Compound  Symmetry  Case  Theory  Result
Al3Sc  Pm-3m  Zr migration by the vacancy mechanism, starting from Zr on Al's site and a vacancy of Al, whose lowest pair has Zr moved to Sc's site  DFT (r2SCAN)  Bader charge of Zr (in the lowest state) 0.78 e; magnetic moment of Zr (in the lowest state) 0 μB; relaxation volume (in the lowest state) 10.4 Å³; shortest Zr-Al distance (in the lowest state) 2.80 Å; shortest Zr-Sc distance (in the lowest state) 2.97 Å
m-ZrO2  -  pair made of an Y-for-Zr substitution and a Hf-for-Zr substitution, net charge -1 e  DFT (r2SCAN)  Bader charge of Zr (one atom 4.3 Å from the defect's centre) 2.65 e; Bader charge of O (one atom 4.7 Å from the defect's centre) -1.36 e